Formula  System  Theory  Length of the new Ge-H bond in the product [Å]
Ge(110) with one H bonded to every outermost Ge atom  etch step (*Ge)GeF3 + HF(g) + NH3(g) → *GeH + GeF4(g) + NH3(g) (HF breaking the last Ge-Ge back bond, with NH3 as the proton's relay; once the site has reacted with 2 HF), 1.36 nm² cell  r2SCAN+rVV10  1.54